Computed values

1. interstitial H in amorphous In-Zn oxide (In:Zn = 2:1), 168-atom sample no. 7, Fermi level at the conduction band minimum, against ½H2: HISS (remark: a learned potential made the glass; not checked against measurements; includes a lasting rearrangement of the glass) formation energy at the energetically preferred site for a hydroxyl beside a pair of trapped electrons, net charge -1 -0.24 eV
2. O-vacancy defect in a-In-Ga-Zn-O of metal composition In:Ga:Zn = 2:1:2 (atomic), EF at CBM, ½O2 as reference state, 161-atom structure no. 2: HSE06 (relaxed in HSE06) (remark: a learned potential made the glass; not checked against measurements) minimum formation energy among the sites for charge +2 1.86 eV, minimum formation energy among the sites for charge 0 2.07 eV
3. hydrogen interstitial defect in amorphous In-Ga-Zn oxide of metal composition In:Ga:Zn = 4:2:3, EF at CBM, ½H2 as reference state, 168-atom structure no. 6: DFT-HSE06 (remark: a learned potential made the glass; not checked against measurements; includes a lasting rearrangement of the glass) formation energy at the energetically preferred site for a hydroxyl beside a pair of trapped electrons, net charge -1 0.27 eV
4. hydrogen interstitial defect in amorphous In-Ga-Zn oxide of metal composition In:Ga:Zn = 1:1:2, EF at CBM, ½H2 as reference state, 162-atom structure no. 6: DFT-HSE06 (remark: a learned potential made the glass; not checked against measurements; includes a lasting rearrangement of the glass) formation energy at the energetically preferred site for a hydroxyl beside a pair of trapped electrons, net charge -1 0.00 eV
5. H interstitial in amorphous Ga-Zn-O (Ga:Zn = 1:2), EF at CBM, ½H2 as reference state, 156-atom structure no. 3: DFT-HSE06 (remark: a learned potential made the glass; not checked against measurements; includes a lasting rearrangement of the glass) formation energy at the energetically preferred site for a hydroxyl beside a pair of trapped electrons, net charge -1 0.24 eV
6. hydrogen interstitial defect in amorphous In-Ga-Zn oxide of metal composition In:Ga:Zn = 3:2:1, EF at CBM, ½H2 as reference state, 174-atom structure no. 3: HSE06 (relaxed in HSE06) (remark: a learned potential made the glass; not checked against measurements; includes a lasting rearrangement of the glass) formation energy at the energetically preferred site for a hydroxyl beside a pair of trapped electrons, net charge -1 0.61 eV
7. hydrogen interstitial defect in amorphous In-Ga-Zn oxide of metal composition In:Ga:Zn = 3:1:2, EF at CBM, ½H2 as reference state, 168-atom structure no. 5: HSE06 (relaxed in HSE06) (remark: a learned potential made the glass; not checked against measurements) minimum formation energy among the sites for charge +1 -1.11 eV, ΔEf(q = -1) at the lowest-energy site, with q = -1 limited to the hydride 0.93 eV, formation energy at the energetically preferred site for a hydroxyl beside a pair of trapped electrons, net charge -1 0.45 eV
8. an O vacancy in amorphous InGaZnO4 of low density (5.53 g/cm³), 168-atom sample no. 1, Fermi level at the conduction band minimum, against ½O2: DFT-r2SCAN (remark: a learned potential made the glass; not checked against measurements) minimum formation energy among the sites for charge +2 2.25 eV, minimum formation energy among the sites for charge 0 2.84 eV